Si (Fd-3m), cleavage fracture on a (111) plane decorated with Mg_Si substitutional defects, 1.95 Mg per nm² or 1 per 4 primitive cells of the plane, neutral cell, cut between atomic planes 2.36 Å apart / PBEsol on rescaled r2SCAN geometries (remark: not checked against measurements) / change in the work of rigid separation from the pure host value, per magnesium atom -1.69 eV / peak cohesive stress in unrelaxed cleavage, approximated by the stress at r2SCAN's peak-stress opening 18.4 GPa / relative shift of the maximum traction from the pure-crystal value, estimated at the opening of maximum traction in r2SCAN -13.8 %